Computed values

ωB97X-D3(BJ) predicts that the gas-phase formation of RhH$_3$ and AlH$_2$Cl from RhH$_2$Cl and AlH$_3$ via ligand exchange has a length of the first reactant's rhodium–chlorine bond undergoing reaction of 2.18 angstrom, a Mayer bond order of the reacting Rh-Cl bond in the first reactant of 1.04, a Hirshfeld charge q_Rh in reactant 1 of 0.34 e, a length of the reacting Al–H bond in the second reactant of 1.59 angstrom, a second-reactant Mayer bond order for the Al–H bond that undergoes reaction of 0.95 and an Al Hirshfeld charge (reactant 2) of 0.49 e.